crystal & case & method & remark & barrier to reach the tetragonal phase [meV per formula unit] \\
\hline
polar orthorhombic (Pca21) ZrO2 with Ba on 6.25% of the cation sites and compensating vacancies on 3.12% of the O sites & (111) film at 0% biaxial strain, one quasi-random Zr30Ba2O62 cell, uniform polarization reversal through the tetragonal structure & r²SCAN+rVV10 & not checked against measurements; the tetragonal structure is distorted; the reversed state isn't stable & 35.9 \\